Simulation summary

crystal & symmetry & system & method & remark & result & measured \\
\hline
NaAuBaTeSe & P2, No. 3 & [010] axis strained uniaxially by -2.4% & PBEsol & - & lowest optical phonon frequency at Γ (imaginary shown as negative) 35.78 cm^-1; orientationally averaged electronic relative permittivity ε$_{r}$,∞ 6.324; static refractive index n(0) averaged over directions 2.515 & - \\
In$_{5}$GaAs$_{2}$P$_{4}$ & C2, No. 5 & - & LDA & - & volume 24.8 Å³ per atom & - \\
ferroelectric LiNbO$_{3}$ & R3c, No. 161 & - & PBEsol & - & elastic tensor component C$_{44}$ 61.67 GPa; Poisson's ratio (Hill) 0.258; longitudinal sound velocity v$_{l}$ (polycrystalline) 6.637 km s⁻¹; transverse acoustic velocity v$_{T}$ in polycrystalline form 3.792 km s⁻¹; Debye temperature from elastic constants 572.8 K & C44 = 60 GPa (single crystal, constant field), Poisson's ratio = 0.25, longitudinal speed of sound = 6.617 km/s (trigonal, single crystal, 293 K, Hill average of single-crystal constants, adiabatic, resonance), transverse speed of sound = 3.777 km/s (trigonal, single crystal, 293 K, Hill average of single-crystal constants, adiabatic, resonance), Debye temperature = 583 K (4 to 10 K, calorimetric, niobium-rich crystal, heat capacity) \\
W$_{2}$SO$_{5}$ & P4mm, No. 99 & - & MACE-MPA-0 (machine-learned potential) & doubtful: it relaxed to a cell whose proportions differ from the given one's by over 8% & volume 22.7 Å³ per atom & - \\
WCuAl$_{2}$ intermetallic & I4/mmm, No. 139 & - & HSE06 & - & lowest optical phonon frequency at Γ (imaginary shown as negative) 85.08 cm^-1 & - \\
Hf5ZrO3 & P31m & - & HSE06 & - & E$_{f}$ -1.77 eV atom⁻¹ & - \\
ScTiAg$_{4}$Al$_{2}$ intermetallic & P4/mmm, No. 123 & - & r2SCAN+rVV10 & - & volume 16.8 Å³ per atom & - \\
ordered Hf$_{1.5}$Ti$_{0.5}$Pd & P4mm, No. 99 & -0.8% biaxial strain parallel to (001) & r2SCAN & - & volume 18.4 Å³ per atom & - \\